DFT (PBEsol) predicts that HfZrN2 [C2/m, No. 12] has a cell volume per atom of 11.6 Å3/atom.
DFT (PBEsol) gives Mg4SnGeSi2O12 [P1, No. 1] (under biaxial strain of +1% in the (100) plane) a strain energy of 0.896 meV/atom and a half-trace of the in-plane stress tensor (compression negative) of 1.469 GPa.